First-principles data

Q: What does PET-MAD-S 1.6 (machine-learned potential) give for moganite (silicon(IV) oxide) (C2/c) (strained +3% in shear between [010] and [001])?
A: The elastic strain energy is 0.535 meV per atom and the shearing stress (τ) is 0.377 GPa.

Q: What does CHGNet 0.3.0 (machine-learned potential) give for As2BaO8V (C2/m) (+1% biaxial strain parallel to (001), zero out-of-plane strain)?
A: The elastic strain energy is 1.106 meV per atom and the avg. in-plane stress (+ = tension) is 1.096 GPa.

Task: estimate the r2SCAN+D3(BJ) result for Hg2SO4 (P2/c) (+2.4% biaxial strain in the (001) plane).
Answer: elastic strain energy 4.004 meV per atom and avg. in-plane stress (+ = tension) 1.860 GPa

Q: What does rigid-ion Morse (force field) give for Mg2GeO4 (I-42d) (-1.5% biaxial strain in the (001) plane)?
A: The elastic strain energy is 0.681 meV per atom and the avg. in-plane stress (+ = tension) is -0.524 GPa.

Q: What does PBEsol give for Br6SbSnTl (P312) (-1.2% (0001) biaxial strain)?
A: The elastic strain energy is 0.738 meV per atom and the avg. in-plane stress (+ = tension) is -0.256 GPa.

Q: What does r2SCAN give for Cd2HfO6Ti (R3) (uniaxially strained by -1.5% along [0001])?
A: The elastic strain energy is 1.438 meV per atom and the uniaxial stress (tension positive) is -2.334 GPa.

Task: estimate the PBEsol result for AgBCdHgSe4 (I-4) (uniaxially strained by +2% along [100]).
Answer: elastic strain energy 1.039 meV per atom and uniaxial stress (tension positive) 0.731 GPa

Task: estimate the PBEsol result for Al2As2GaP (Imm2) (-3% biaxial strain parallel to (100), zero out-of-plane strain).
Answer: elastic strain energy 24.73 meV per atom and avg. in-plane stress (+ = tension) -6.280 GPa

Task: estimate the SevenNet-0 (machine-learned potential) result for NbC (P-6m2) (-1.6% uniaxial strain along [0001]).
Answer: elastic strain energy 4.503 meV per atom and uniaxial stress (tension positive) -7.557 GPa

Q: What does GFN1-xTB (tight binding) give for CGe6Si5 (P3m1) (uniaxially strained by -1.5% along [0001])?
A: The elastic strain energy is 1.971 meV per atom and the uniaxial stress (tension positive) is -1.950 GPa.

Q: What does r2SCAN give for CdGa4P4S (R3m) (+0.75% (10-10) biaxial strain)?
A: The elastic strain energy is 1.071 meV per atom and the avg. in-plane stress (+ = tension) is 1.265 GPa.

Task: estimate the PBEsol result for SeSn3Te2 (P-3m1) (uniaxially strained by -1% along [0001]).
Answer: elastic strain energy 0.434 meV per atom and uniaxial stress (tension positive) -0.459 GPa

Task: estimate the PET-MAD-S 1.6 (machine-learned potential) result for Ga6As3P2Sb (Cm) (+3% uniaxial strain along [001]).
Answer: elastic strain energy 7.455 meV per atom and uniaxial stress (tension positive) 3.430 GPa

Q: What does PET-MAD-S 1.6 (machine-learned potential) give for Li8SnGeO8 (Amm2) (+1.5% shear strain between [010] and [001])?
A: The elastic strain energy is 0.263 meV per atom and the shearing stress (τ) is 0.597 GPa.

Task: estimate the MACE-MPA-0 (machine-learned potential) result for rhombohedral elemental bismuth (strained +1.5% in shear between [1-100] and [11-20]).
Answer: elastic strain energy 0.343 meV per atom and shearing stress (τ) 0.202 GPa

Task: estimate the r2SCAN result for CaF6In (Fm-3m) (+1.5% (001) biaxial strain) (remark: doubtful).
Answer: elastic strain energy 2.954 meV per atom

Task: estimate the PBEsol result for La2SiO5 (lanthanum monosilicate) (C2/c) (+3% (001) biaxial strain).
Answer: elastic strain energy 13.61 meV per atom and avg. in-plane stress (+ = tension) 4.526 GPa

Q: What does CHGNet 0.3.0 (machine-learned potential) give for Ca3WO6 (tricalcium tungstate) (P2_1/c) (uniaxially strained by +1.2% along [100])?
A: The elastic strain energy is 0.694 meV per atom and the uniaxial stress (tension positive) is 1.418 GPa.

Q: What does MACE-MPA-0 (machine-learned potential) give for BiLaNa2S4 (P-1) (uniaxially strained by -2% along [001])?
A: The elastic strain energy is 1.545 meV per atom and the uniaxial stress (tension positive) is -1.022 GPa.

Q: What does SevenNet-l3i5 (machine-learned potential) give for CdHgS2 (R3m) (-0.75% biaxial strain in the (10-10) plane)?
A: The elastic strain energy is 0.639 meV per atom and the avg. in-plane stress (+ = tension) is -0.509 GPa.

Q: What does r2SCAN+rVV10 give for Hf2S4Se2Sn (P3m1) (-0.75% (0001) biaxial strain)?
A: The elastic strain energy is 1.486 meV per atom and the avg. in-plane stress (+ = tension) is -1.283 GPa.

Task: estimate the PET-OMAD-S (machine-learned potential) result for As2Mg2Zn (Ibam) (uniaxially strained by -1.5% along [001]).
Answer: elastic strain energy 0.920 meV per atom and uniaxial stress (tension positive) -1.000 GPa

Q: What does PET-MAD-S 1.6 (machine-learned potential) give for Ca2In (Pnma) (-1% biaxial strain in the (001) plane)?
A: The elastic strain energy is 1.135 meV per atom and the avg. in-plane stress (+ = tension) is -0.580 GPa.

Task: estimate the PBEsol result for C2IKN2 (C2/m) (uniaxially strained by +2% along [010]).
Answer: elastic strain energy 0.189 meV per atom and uniaxial stress (tension positive) 0.153 GPa